Compound, Space group, Case, Functional, Remark, γ_surf [J/m^2]
Sr₂Cu(010) surface, C2/m, 8.6 Å film, GGA-PBEsol, -, 0.59
TiCoAgAl(110) surface, P4mm, 16.1 Å film, SOGGA, doubtful: it includes the strain energy of another functional's geometry, 1.76
ZrCuGaSe₃(010) surface, Cmcm, 13.4 Å film, PET-OMAD-S (machine-learned potential), -, 0.14
K2MgGeSe4, I-42m, "(001) surface, 10.0 Å film", TM, doubtful: it includes the strain energy of another functional's geometry, 0.86
Mg2Ga2Al3, C2/m, "(100) surface, 4.7 Å film", vdW-DF-cx, doubtful: it includes the strain energy of another functional's geometry, 1.00
Ti₃MoNi₂(110) surface, P4/mmm, 4.4 Å film, r²SCAN, -, 2.06
RuRh₂Co(112̄0) surface, R3̄m, 4.0 Å film, r²SCAN, doubtful, 2.53
Al₂GeO₅(001) surface, Cmcm, 9.4 Å film, PBEsol+D3, doubtful: it includes the strain energy of another functional's geometry, 1.73
cotunnite-type MnF₂(001) surface, Pnma, 3.4 Å film, MACE-MPA-0 (machine-learned potential), not the ground state, -0.06
CsHS₂O₇(010) surface, P1̄, 7.6 Å film, HISS+SOC, doubtful: it includes the strain energy of another functional's geometry, 0.07
Ag7Cu3, P4mm, "(110) surface, 8.0 Å film", optPBE-vdW, doubtful: it includes the strain energy of another functional's geometry, 1.03
Ti₅In₄Ga(110) surface, P4/mmm, 4.1 Å film, PET-OMat-S (machine-learned potential), -, 1.12
orthorhombic VIr(100) surface, -, 5.8 Å film, GGA-PBEsol, -, 3.43
In₃P₂As(010) surface, Cc, 12.6 Å film, GGA-PBEsol, -, 0.62
FeCoZn(110) surface, I4mm, 10.1 Å film, r²SCAN, -, 1.85
PbSe(112̄0) surface, P6₃/mmc, 4.2 Å film, HSE06, doubtful: it includes the strain energy of another functional's geometry, 0.19